formula	space group	system	theory	remark	result
orthorhombic PtAgCuAl	Pmmm, #47	under uniaxial strain of +0.8% in the [010] direction	optB88-vdW	-	volume 14.8 Å³ per atom
KNbSe3	R3m	-	DFT (PBEsol)	doubtful: the cell is unstable against strain in DFT	elastic constant C11 65.69 GPa; elastic constant C12 41.47 GPa; elastic constant C13 28.17 GPa; elastic constant C33 58.28 GPa; elastic constant C44 -14.04 GPa